## ScCuSe2 in #113, in the ScCuS2 lattice
hybrid DFT (HSE06) results
remark: without LO-TO splitting
highest zone-center phonon: 306 cm⁻¹

## LuCoPO in #129, +1.5% biaxial strain parallel to (001)
r²SCAN+SOC results
magnetic moment: 0.14 μB per atom

## gallium niobate in #82
DFT (r2SCAN) results
calculated band gap: 5.63 eV

## Ta3In in #123
optB88-vdW results
elastic constant C13: 117.3 GPa
elastic constant C33: 192.7 GPa
elastic constant C44: 92.34 GPa
Poisson's ratio (Hill average): 0.301
longitudinal speed of sound in a polycrystal: 4.172 km/s
transverse speed of sound in a polycrystal: 2.227 km/s

## Pb2Cd2SeTe3 in Pm
DFT (r2SCAN) results
electron effective mass: 0.15 electron masses

## InGa2P2Sb in #8
hybrid DFT (HSE06) results
remark: doubtful: it includes the strain energy of another functional's geometry
formation energy: -0.34 eV per atom

## Ba2VSbO6 in Fm-3m
DFT (PBEsol) results
density of states within about 0.2 eV of the Fermi level: 0.561 states/eV per atom
spin polarisation near the Fermi level: 99.72 %
shear modulus (Hill average): 90.83 GPa
Young's modulus (Hill average): 228.2 GPa
elastic constant C11: 263.1 GPa
elastic constant C12: 102.2 GPa

## Ca2SSe in #166
PET-MAD-S 1.6 (machine-learned potential) results
volume: 24.7 Å³ per atom